PET-OMat-S+D3(BJ) (machine-learned potential) run on GeH6K2 in P-3m1, trigonal finished: lowest q = 0 optical phonon frequency ν_opt (minus sign if imaginary) = 112.4 1/cm